Simulation summary

According to r²SCAN, a neutral O vacancy (3-fold site) in ScAgCr2O8 in I-4m2 (36-atom cell) has a net spin moment of the cell of 2 μB and a largest spin moment on one atom of 1.183 μB.
At the PBEsol level, CaYSeS in No. 160 shows a lowest optical phonon at the zone centre (negative if imaginary) of 157.6 cm⁻¹.
At the optB88-vdW level, the (110) surface of Sc5CN4 in I4/m (10.1 Å film) shows a work function of 3.92 eV.
According to HISS, a (110) film of MgTaPt2 (ca. 12 Å thick, outermost magnesium exchanged for zinc) has a work function of 4.72 eV.
At the rev-vdW-DF2 level, the β-NaN3(10-10) surface (film 8.4 angstroms in thickness) shows an ionization potential of 4.23 eV.
At the AK13 level, Au substituting for Ni (site 2 of 2) in Ni3V2O8 in Cmce (1 in 6) shows a net spin moment of the cell of 11 μB and a largest spin moment on one atom of 1.633 μB.
At the HSE06 level, the neutral point defect V_{O} (5-fold site) in K2NaTa3O9 in No. 164 (calculated in a cell of 45 atoms) shows a calculated widest gap near the Fermi level of 3.774 eV and a calculated gap between filled and empty levels of 0.000 eV.
According to HSE06, the BaBiS2F(101) surface in No. 129 (film 11.8 angstroms in thickness) has an electron affinity of 3.73 eV.